Simulation summary

crystal  symmetry  functional  result
Ba2MgB2O6  R-3m  TPSS  electron effective mass 0.49 m_e
BaTa4C6  P4/mmm  r²SCAN  density of states within about 0.4 eV of the Fermi level 0.489 states/eV per atom